V_O near the a-HfO2/a-In2O3 interface, distance from interface 1 into the amorphous In2O3: 0.6 Å by HISS (remark: one site in one model; one charge is only metastable; includes a wider rearrangement of the stack; a lower structure may be missing; the same calculation in HSE06 missed its lab check) -> +2/+1 CTL referenced to the VBM of amorphous In2O3 4.64 eV